Calculations on NpIr2 (Fd-3m) with r²SCAN, with independent particles yield a k (film, λ = 193 nm) of 2.28 and a film refractive index at 193 nm of 1.43.
With r²SCAN+rVV10, with independent particles, we obtain for SmNi2Sb2 (P4/nmm) a k (film, λ = 193 nm) of 2.39, a film refractive index at 193 nm of 1.61 and a thickness for OD 3 at 193 nm of 45 nm.
Calculations on Sr4Tl2N (I4_1/amd) with r²SCAN, with independent particles yield a k (film, λ = 193 nm) of 1.23 and a film refractive index at 193 nm of 0.82.
Calculations on Cr23C6 (Fm-3m) with r²SCAN, with independent particles yield a k (film, λ = 193 nm) of 2.36 and a film refractive index at 193 nm of 1.56.
Calculations on Ca3Ga2Sn2 (Immm) with r²SCAN, with independent particles yield a k (film, λ = 193 nm) of 2.08 and a film refractive index at 193 nm of 1.03.
With r²SCAN+rVV10 with the gap of HSE06, with independent particles, we obtain for In3Se2S2 (C2/m) a k (film, λ = 193 nm) of 2.03, a film refractive index at 193 nm of 2.01 and a thickness for OD 3 at 193 nm of 52 nm.
With r²SCAN, with independent particles, we obtain for Bi3OSe3 (P63/m) a k (film, λ = 193 nm) of 1.21, a film refractive index at 193 nm of 0.90 and a thickness for OD 3 at 193 nm of 93 nm.
Calculations on La3TiO (Pm-3m) with r²SCAN, with independent particles yield a k (film, λ = 193 nm) of 1.23 and a film refractive index at 193 nm of 1.12.
Calculations on Tm10Pb4C3 (I4/mmm) with r²SCAN, with independent particles yield a k (film, λ = 193 nm) of 1.99 and a film refractive index at 193 nm of 1.00.
With r²SCAN+rVV10 with the gap of HSE06, with independent particles, we obtain for K4ZnBi2 (R-3m) a k (film, λ = 193 nm) of 1.34 and a film refractive index at 193 nm of 0.73.
With r²SCAN+D4 with the gap of HSE06, with independent particles, we obtain for Bi2Ge2S5 (P-3m1) a k (film, λ = 193 nm) of 1.88 and a film refractive index at 193 nm of 0.81.
Calculations on Sr7Sn3O2 (Cmmm) with r²SCAN, with independent particles yield a k (film, λ = 193 nm) of 1.47 and a film refractive index at 193 nm of 1.03.
With r²SCAN+U with the gap of HSE06, with independent particles, we obtain for ZnV13O18 (P1) a k (film, λ = 193 nm) of 0.59 and a film refractive index at 193 nm of 2.39.
With r²SCAN, with independent particles, we obtain for LiMg8Au6 (R-3) a k (film, λ = 193 nm) of 1.31, a film refractive index at 193 nm of 0.77 and a thickness for OD 3 at 193 nm of 88 nm.
Calculations on BaLaBi (I4/mmm) with r²SCAN, with independent particles yield a k (film, λ = 193 nm) of 1.82 and a film refractive index at 193 nm of 1.01.
With r²SCAN, with independent particles, we obtain for 3R-calcium disilicide (R-3m) a k (film, λ = 193 nm) of 2.24 and a film refractive index at 193 nm of 1.00.